First-principles data

Q: What does optB88-vdW//r²SCAN+rVV10 give for the reaction HfCl4 → HfCl3* + Cl* (opening one of the surface's Si-O bonds) on (101) surface of α-cristobalite SiO2 with an areal chlorine density of 4.9 nm⁻² (supercell area of 1.63 nm²) (remark: r2SCAN+rVV10 missed its lab check on barriers)?
A: The transition-state energy relative to the adsorbed state is 2.44 eV and the energy of the transition state with respect to the separated reactants is 1.96 eV.

Q: What does HSE06-D3(BJ)//r²SCAN+rVV10 with a ωB97M-V cluster correction give for the etch step (*Si)2(*SiF)SiF + CF2(g) → (*Si)2SiF-CF2-*SiF (CF2 inserting into the Si-Si dimer bond) on Si(100)-2×1 with the dangling bond of every dimer atom saturated by one F (in-plane cell area of 1.18 nm²) (remark: r2SCAN+rVV10 missed its lab check on barriers; a barrierless path may exist)?
A: The ΔE‡ relative to the adsorbed reactants is 0.34 eV, the energy of the transition state with respect to the infinitely separated reactants is 0.05 eV, the reverse activation energy is 2.51 eV and the E_a,overall (largest value of later-state energy minus earlier-state energy) is 0.34 eV.